HSE06 run on ScTl3S3 [P21/m] finished: calculated bandgap = 1.2 eV
HSE06 run on C10H21ClN2O [P21] finished: calculated bandgap = 4.0 eV